Computed values

SiSeS (I212121), (011) facet by r2SCAN+rVV10 => surface energy σ 0.8 J/m²